Crystal  Case  Theory  Remark  Dissociation constant (pKa, 25 °C)
acid–base equilibrium [Al(C₆H₅O₂)(H₂O)₄]²⁺ ⇌ H⁺ + [Al(C₆H₄O₂)(H₂O)₄]⁺ in aqueous medium  ligand, in any protonation state: catecholate  ωB97M-V/SMD//B3LYP-D4 with 12 explicit outer waters plus a DLPNO-CCSD(T) correction found without them  the same calculation in ωB97M-V/SMD missed its lab check; the method's mean absolute error on like measurements is 1.9 log units  0.7
the aqueous equilibrium [GaCl(H2O)5]²⁺ ⇌ [GaCl(OH)(H2O)4]⁺ + H⁺  -  PBE0-D3(BJ)/SMD//B3LYP-D4 with 12 explicit outer waters  the same calculation in ωB97M-V/SMD missed its lab check; the method's mean absolute error on like measurements is 2.2 log units  0.7